Simulation summary

## Ir4RhCu2 (space group Immm)
HSE06 hybrid DFT results
density of states within about 0.4 eV of the Fermi level: 0.738 states/eV per atom

## cubic Ni₃Ga₇ (space group Im-3m), Pd replacing Ni, sublattice concentration 1/12
HSE12s results
density of states within about 0.4 eV of the Fermi level: 0.188 states/eV per atom

## TaCr2 (space group Fd-3m), Na substituting for Cr, 1 in 16
r2SCAN meta-GGA results
density of states within about 0.4 eV of the Fermi level: 0.730 states/eV per atom

## tetragonal Hf₂Pt₉Sb (space group P4/mmm)
HSE06 hybrid DFT results
density of states within about 0.4 eV of the Fermi level: 0.257 states/eV per atom